DFT results

We ran RPBE on the (110) face of yttrium indium nitride (YInN2) (space group P4/mmm) (9.5 Å film) (remark: doubtful) and found that its density of states within about 0.2 eV of the Fermi level is 0.050 states/eV per atom.
When a thin (111)-oriented layer of ScPt3 intermetallic (about 9 Å thick, with Al for the outermost Sc) is calculated with PBE, the density of states within about 0.2 eV of the Fermi level is 0.919 states/eV per atom.
When the (001) face of zirconium tantalum carbide (ZrTa2C3) (space group Immm) (4.8 Å film) is calculated with PBE, the density of states within about 0.2 eV of the Fermi level is 0.686 states/eV per atom.
When a sheet of HfVS4 (space group P2/m) (1 layer) is calculated with LDA, the density of states within about 0.2 eV of the Fermi level is 0.593 states/eV per atom, the spin polarisation near the Fermi level is 54.74 % and the largest spin moment on one atom is 0.765 μB.
We ran r2SCAN on the (001) face of CuAuSn intermetallic (space group I4/mmm) (12.8 Å film) (remark: doubtful) and found that its density of states within about 0.2 eV of the Fermi level is 0.379 states/eV per atom.
We ran PBEsol on the (11-20) surface of ZrMoP2 (space group P-6m2) (8.2 Å film) and found that its density of states within about 0.2 eV of the Fermi level is 0.660 states/eV per atom.
We ran PBEsol on the (100) face of lithium iron phosphide (LiFeP) (space group P4/nmm) (3.7 Å film) (remark: doubtful) and found that its density of states within about 0.2 eV of the Fermi level is 1.031 states/eV per atom.
We ran PBE on TaMo intermetallic (space group Cmmm) and found that its density of states within about 0.2 eV of the Fermi level is 0.671 states/eV per atom and its mean Fermi velocity is 6.928 10⁵ m/s.
When the CaF2-type nickel disilicide(110) surface (3.8 Å film) is calculated with PBE, the density of states within about 0.2 eV of the Fermi level is 0.348 states/eV per atom.
We ran PBE on a thin (001)-oriented layer of TiSi2 (titanium disilicide) (about 8 Å thick, with Ta for the outermost Ti) and found that its density of states within about 0.2 eV of the Fermi level is 0.706 states/eV per atom.
When the Nb2AsP(010) surface (space group Imm2) (15.3 Å film) is calculated with WC, the density of states within about 0.2 eV of the Fermi level is 0.444 states/eV per atom.
When the In4GaAs2Bi3(100) surface (space group I-4m2) (9.2 Å film) is calculated with LDA (remark: doubtful), the density of states within about 0.2 eV of the Fermi level is 0.075 states/eV per atom.
We ran PBEsol on a thin (110)-oriented layer of titanium iron antimonide (TiFeSb) (about 8 Å thick) and found that its density of states within about 0.2 eV of the Fermi level is 0.818 states/eV per atom, its spin polarisation near the Fermi level is -27.29 % and its largest spin moment on one atom is 1.668 μB.
We ran r2SCAN+rVV10 on barium copper ruthenium arsenide (BaCuRuAs2) (space group I-4m2) and found that its density of states within about 0.2 eV of the Fermi level is 0.689 states/eV per atom.
We ran PW91 on the L12 HfRh3(111) surface (9.1 Å film) and found that its density of states within about 0.2 eV of the Fermi level is 1.038 states/eV per atom.
When a sheet of CdSnGe2Te2 (space group R3m) (2 layers) is calculated with LDA, the density of states within about 0.2 eV of the Fermi level is 0.348 states/eV per atom.
We ran PBEsol on the Zintl phase sodium thallide(001) surface (11.2 Å film) (remark: doubtful) and found that its density of states within about 0.2 eV of the Fermi level is 0.442 states/eV per atom.
We ran LDA on the hcp iron(0001) surface (space group P63/mmc) (5.7 Å film) (remark: doubtful) and found that its density of states within about 0.2 eV of the Fermi level is 1.212 states/eV per atom.
We ran PBEsol on the (11-20) face of BaSrGa3Al intermetallic (space group P3m1) (4.4 Å film) (remark: doubtful) and found that its density of states within about 0.2 eV of the Fermi level is 0.554 states/eV per atom.
When a sheet of Janus PtSSe (space group P3m1) (3 layers) is calculated with LDA (remark: doubtful), the density of states within about 0.2 eV of the Fermi level is 0.155 states/eV per atom.
When a nanosheet of TaPtAs2Br2 (space group Pm) (2 layers) is calculated with PBE, the density of states within about 0.2 eV of the Fermi level is 0.517 states/eV per atom.
We ran PBEsol on a thin (100)-oriented layer of NaFeAs (sodium iron arsenide) (about 14 Å thick (on the ordered crystal's own axes)) (remark: doubtful) and found that its density of states within about 0.2 eV of the Fermi level is 0.822 states/eV per atom.
When the hcp copper(11-20) surface (5.1 Å film) is calculated with PBE, the density of states within about 0.2 eV of the Fermi level is 0.387 states/eV per atom.
We ran PBE on the (110) surface of MgAg2Al (space group Fm-3m) (6.9 Å film) and found that its density of states within about 0.2 eV of the Fermi level is 0.356 states/eV per atom.
When a (100) film of ZrTiSi2 (about 8 Å thick (on the ordered crystal's own axes), with Nb for the outermost Ti) is calculated with PBE, the density of states within about 0.2 eV of the Fermi level is 0.659 states/eV per atom.
When titanium tin sulfide (TiSnS4) (space group P2/m) is calculated with PBE, the density of states within about 0.2 eV of the Fermi level is 0.166 states/eV per atom.
We ran PBEsol on a thin (110)-oriented layer of CoAgAl2 intermetallic (about 8 Å thick (on the ordered crystal's own axes)) and found that its density of states within about 0.2 eV of the Fermi level is 0.494 states/eV per atom and its largest spin moment on one atom is 0.069 μB.
When the (010) face of NiAgCu2 intermetallic (space group P21/m) (7.9 Å film) is calculated with PBEsol (remark: doubtful), the density of states within about 0.2 eV of the Fermi level is 0.537 states/eV per atom.
We ran PBE+D3(BJ) on a nanosheet of 3R-niobium disulfide (1 layer) and found that its density of states within about 0.2 eV of the Fermi level is 0.858 states/eV per atom.
We ran LDA on a sheet of Ni2PClBr2 (space group Pmm2) (2 layers) and found that its density of states within about 0.2 eV of the Fermi level is 0.931 states/eV per atom and its largest spin moment on one atom is 0.000 μB.
When a thin (010)-oriented layer of calcium silver silicide (Ca2AgSi) (about 8 Å thick (on the ordered crystal's own axes), with Cd for the outermost Ag) is calculated with LDA, the density of states within about 0.2 eV of the Fermi level is 0.608 states/eV per atom.
When the (100) surface of Ag3Sn (space group Pmmn) (7.1 Å film) is calculated with PBE, the density of states within about 0.2 eV of the Fermi level is 0.292 states/eV per atom.